formula; symmetry; theory; remark; energy of mixing ΔE_mix (reference states: Si₂GeSn and Si₂CSn, both in space group Cm) [meV atom⁻¹]
Si₆GeC₂Sn₃; Cm, #8; LAK; doubtful: it includes the strain energy of another functional's geometry; 142.9